Calculations on MgCdSi2P4 (space group Pc, No. 7) (gap: HSE06, wavelength: 589, thickness: 500) with r2SCAN with independent particles and HSE06's gap, at long wavelengths yield a long-wave refractive index by independent particles of 2.88 and a long-wave birefringence by independent particles of 0.032.

Calculations on RaSr2I6 (space group P-31m, No. 162) with r2SCAN+rVV10 yield an energy of formation of -1.9 eV per atom.

Calculations on K2NaSc3Zr2O10 (space group Cm, No. 8) with r2SCAN+rVV10 yield a density of 3.57 g/cm³, an energy above competing phases of 68 meV/atom and a cohesive energy of 6.40 eV/atom.

Calculations on K2Ba2Te2O9 (space group P-3m1, No. 164) with HSE06 yield a net moment of 0.0 μB per atom.

With r2SCAN+rVV10, we obtain for Rb2CdI4 (space group Fd-3m, No. 227) a calculated band gap of 3.0 eV.

With DD-r2SCANH, we obtain for AlOCl (space group P42/nmc) an excess of the least direct gap over the band gap by DD-r2SCANH of 0.27 eV.

Calculations on Li7P5 (space group I-42m, No. 121) with LAK yield a calculated least direct gap of 1.55 eV.

With PBEsol, we obtain for MgGaBO4 (space group I-4, No. 82) (compare: elements) a volume in PBEsol of 10.58 Å³ per atom and a formation energy in PBEsol of -2.393 eV per atom.

With r2SCAN+rVV10, we obtain for ZrIBr (space group P21/m) a density of 5.67 g/cm³, an energy above competing phases of 31 meV/atom and a cohesive energy of 4.22 eV/atom.

Calculations on PmPd6Bi (space group Fm-3m, No. 225) with PBEsol, harmonic yield a lowest optical phonon at Γ (negative if imaginary) by PBEsol of 53 cm⁻¹, a highest phonon at Γ without the LO shift by PBEsol of 180 cm⁻¹, a lowest phonon among the waves that double the cell (negative if imaginary) by PBEsol of 51 cm⁻¹, a most imaginary phonon (negative, or 0 if there is none) by PBEsol of 0 cm⁻¹, a top of the phonon spectrum by PBEsol of 180 cm⁻¹ and a mean phonon frequency by PBEsol of 112 cm⁻¹.

Calculations on LuSc2O3Cl3 (space group Pmmn) with r2SCAN+rVV10 yield a density of 4.04 g/cm³, an energy above competing phases of 42 meV/atom and a cohesive energy of 6.17 eV/atom.

Calculations on Cs3CuO3 (space group P63/m, No. 176) with r2SCAN+rVV10 yield an energy of formation of -1.2 eV per atom.

With r²SCAN, we obtain for Sr2BiI (space group R-3m, No. 166) a net moment of 0.0 μB per atom.

Calculations on Ba2Pd4GaSn (space group P21/m) with r2SCAN+rVV10 yield a calculated band gap of 0.0 eV.

Calculations on KGeH3 (space group P21/m, No. 11) with HSE06 yield a calculated least direct gap of 3.25 eV.

With HSE06, we obtain for NbTe2IBr5 (space group P-1, No. 2) a calculated least direct gap of 0.58 eV.